unsupported 4-cation-layer Hf0.5Zr0.5O2 (010) slab cleaved from the antipolar Pbca phase, bare slab with cations ordered in alternating Hf and Zr planes, Miller indices for a 10.0 × 5.2 × 5.1 Å cell by HSE06 on r²SCAN+rVV10 geometries (remark: not checked against measurements; the k-mesh can miss a band edge) -> two-surface average ionization energy (IE) 8.92 eV, average electron affinity (EA) of the top and bottom surfaces 4.13 eV, calculated VBM–CBM gap (counting any surface states) 4.8 eV
a-InGaZnO4 at a low density of 5.53 g/cm³, O atom (neighbours In at 2.04 Å (which has 5 O), In at 2.10 Å (5 O), In at 2.15 Å (6 O); 3.01 Å from the defect) at an O vacancy holding one H (charge 0; as H on metal; the missing O was bonded to 1 In and 2 Zn; nearest metals Zn at 1.3 Å, Zn at 2.1 Å, In at 2.1 Å, Ga at 3.1 Å and Zn at 3.7 Å) by LAK on r²SCAN geometries (remark: a learned potential made the glass; it may ionize in a larger cell; this form is never the stable one in HSE06) -> s-projected atomic spin population (PAW sphere) 0.006 electrons, spin-up minus spin-down p occupancy of the atom's PAW sphere 0.074 electrons
rutile SnO2 (P42/mnm), N on O's site by r²SCAN with HSE06 band edges (remark: a further charge may be stable; this method missed its lab check) -> highest stable charge state 0.00 e, lower limit of the stable charge states -1 e
conversion of HF and SiH2(SiH3)2 to SiH2F(SiH3) and SiH4 in an aqueous medium, undissociated solutes at 1 mol L⁻¹ in pure water, no explicit solvent molecules by PBE0-D3(BJ)/SMD//B3LYP-D4 (remark: checked against only a few measurements; the continuum hydrates HF too weakly) -> reaction Gibbs energy Δ_rG at 25 °C -81.4 kJ/mol
clean Si(001)-2×1, with one Ga atom in the nearest like top site that isn't bonded to the site, reaction SiH3CH3(g) → SiH2CH3* + H* (dissociative adsorption) at the two atoms of one dimer (bare Si and bare Si), 2.36 nm² cell by transition-state theory on RPBE//r²SCAN+rVV10 (remark: r2SCAN+rVV10 missed its lab check on barriers) -> log₁₀ of the rate of crossing the barrier from the gas, per free site, in s⁻¹, at p = 1 Torr and T = 400 °C -1.2, log₁₀ of the rate of crossing the barrier from the gas, per free site, in s⁻¹, at p = 1 Torr and T = 600 °C -0.5, log₁₀ of the rate of crossing the barrier from the gas, per free site, in s⁻¹, at p = 1 Torr and T = 800 °C 0.0, log₁₀ of the rate of crossing the barrier from the gas, per free site, in s⁻¹, at p = 1 Torr and T = 1000 °C 0.4
MgO (Fm-3m), C on O's site, in its lowest form at each charge by r2SCAN meta-GGA (remark: not checked against measurements) -> relaxation volume ΔV_rel of the -2 charge state, Fermi energy at the valence band edge 15.6 Å^3, relaxation volume in charge state -2 with the Fermi level at the conduction band minimum -4.0 Å^3, sensitivity of the defect formation energy to biaxial tensile strain in the (001) plane, charge state -2, electron chemical potential at the VBM -225 meV/%, strain derivative of the defect formation energy under uniaxial tension along [110], charge state -2, Fermi level at the VBM -107 meV/%
methylated amorphous SiO2 (a model of SiOCH), with 2.8 Si-CH3 and 1.4 OH per nm², H2O adsorbed on a full inhibitor layer of acetic acid (bound by AcOH + OH* → C2H3O2* + H2O; 0.7 per nm²), 1.45 nm² cell, gas at 10 Pa by transition-state theory on r²SCAN+rVV10 (remark: this method missed its lab check on layers' densities and losses; one patch of a glass that a learned potential made; the slab may have a lower form) -> log10 θ_eq of the intact molecule at 250 °C, neglecting reactions -6.5
otherwise H-covered diamond(111), reaction CH3* → CH2* + H* (decomposition of an adsorbed fragment; the group's H moves to a surface C atom that is two bonds from its site) at two neighbouring top atoms (C-CH3 and bare C), lateral cell size 0.88 nm² by rev-vdW-DF2//r²SCAN+rVV10 (remark: not checked against measurements) -> reaction energy 0.07 eV
amorphous In-Ga-Zn oxide (In:Ga:Zn = 1:1:4), O atom (neighbours Ga at 1.84 Å (which has 4 O), Zn at 1.94 Å (4 O), Zn at 2.00 Å (4 O), In at 2.41 Å (5 O)), defect-free, quenched sample 3, 1 eV broadening, energy scale calibrated to ZnO's measured peak by LAK with a full core hole on r²SCAN geometries (remark: such values missed their lab check; a learned potential made the glass) -> oxygen K-edge photoabsorption onset (defined by σ reaching 0.25 Mb) 532.23 eV, center of gravity of the O K-edge absorption from 528 to 548 eV 538.63 eV, location of the 1st of 2 maxima in the O K-edge absorption cross-section 536.6 eV, O K-edge absorption peak energy (2nd of 2 peaks) 543.8 eV
the gas-phase ion-pair formation e⁻ + EtOH → CH2OH⁺ + CH3⁻ + e⁻, parent molecule: ethanol by B2GP-PLYP-D3(BJ)//ωB97X-D3(BJ) (remark: not checked against measurements) -> 0 K thermochemical threshold energy 11.14 eV
bare Cu(111) slab, MoO2Cl2 adsorbed on a full inhibitor layer of butylphosphonic acid (bound by BuPO3H2 → PC4H10O3* + ½ H2; 5.4 per nm²), less one molecule per cell,, slab cell with a surface area of 1.48 nm² by r²SCAN+rVV10 (remark: not checked against measurements; the reference layer relaxed to a lower form) -> E_ads of the molecule (negative = bound) -0.55 eV
Si(111), with one Cl on each top Si atom, etch step Cl(g) → Cl (on the site's own Si), with the surface's Si-Si and Si-Si (the named bond) parted (the first reaction of Cl• near the Si-Si back bond of (*Si)2SiCl2; once the site has reacted with 1 Cl2), 1.15 nm² cell by rev-vdW-DF2//r²SCAN+rVV10 (remark: r2SCAN+rVV10 missed its lab check on barriers; an adsorbed atom starts beneath the surface; another bond may react more easily; includes the strain of a crowded layer; semilocal DFT tends to lower or remove radicals' barriers) -> activation energy from the adsorbed state 0.17 eV